Computed values

trigonal Na2O2Sr (P-3m1)
functional: WC
calculated energy gap: 2.72 eV

Co10CuRu (Cm)
functional: r2SCAN
calculated energy gap: 0.00 eV

rhombohedral B2O6PbSr (R-3), under biaxial strain of -1.5% in the (0001) plane
functional: HSE06
calculated energy gap: 3.80 eV

orthorhombic Hf3O8Sn (Cmmm)
functional: GW (G₀W₀@r²SCAN)
calculated energy gap: 3.66 eV

orthorhombic LiS3Ta (Pnma), (010) in-plane biaxial strain of +3%, no out-of-plane cell relaxation
functional: HSE06
calculated energy gap: 1.74 eV

tetragonal Al2NiPt (P4/mmm)
functional: PBEsol+DMFT
calculated energy gap: 0.00 eV

Cr3Pd (Pm-3n)
functional: HSE06
calculated energy gap: 0.00 eV

monoclinic Cu2FrLiNa2P2 (C2/m), at p = 3 GPa
functional: B3PW91
remark: doubtful
calculated energy gap: 1.46 eV

orthorhombic BaIrO2 (Cmcm), under biaxial strain of +2% in the (010) plane
functional: HSE12s
calculated energy gap: 0.00 eV

TiMnCo4 (F-43m), +3% biaxial strain in the (001) plane, other dimensions held
functional: PBEsol+DMFT
calculated energy gap: 0.00 eV

cubic CuTa (Pm-3m)
functional: HSE12s
calculated energy gap: 0.00 eV

Sr2Ca2Sb2S (I4/mmm)
functional: RS-DDH
calculated energy gap: 1.34 eV

LaGa3 (I4/mmm)
functional: HSE06
calculated energy gap: 0.00 eV

rhodplumsite (Pb2Rh3S2)
functional: optB88-vdW
calculated energy gap: 0.00 eV

SrAuSe2 (C2/m)
functional: HSE06
calculated energy gap: 1.17 eV

tetragonal ordered Sn0.75Ge0.25Te0.125Se0.875 (I4/mmm)
functional: HSE06
calculated energy gap: 0.00 eV

orthorhombic Ag3CdLaSi2 (Amm2), with the lattice vectors of LaCuAg3Si2
functional: N12
calculated energy gap: 0.00 eV

rhombohedral CuLaOS (R3m)
functional: HSE06
calculated energy gap: 3.25 eV
measured: CuLaOS (tetragonal, P4/nmm): optical gap = 3.14 eV (direct)

tetragonal ordered W1.5Mo1.5Pt (P-4m2)
functional: r2SCAN
calculated energy gap: 0.00 eV

Ga3Al2P4Sb (Imm2), +4.5% biaxial strain in the (001) plane, other dimensions held
functional: evGW0@PBEsol
calculated energy gap: 1.36 eV

monoclinic ordered RbNaAuSb0.5P0.5 (Pm)
functional: HSE06
calculated energy gap: 0.95 eV

tetragonal CuSiY (P4/nmm)
functional: LDA (VWN)
calculated energy gap: 0.00 eV

orthorhombic Hf3Ni (Cmcm)
functional: HSE06
calculated energy gap: 0.00 eV

tetragonal CdPb4S3Se2 (I4/mmm)
functional: evGW0@r²SCAN
calculated energy gap: 1.03 eV